DFT results

formula; theory; electronic permittivity; lowest optical vibration at Γ [cm⁻¹]; highest vibration at Γ, with the longitudinal shift [cm⁻¹]
Ruddlesden–Popper K2O7SrTa2; r2SCAN; 3.84; 67; 821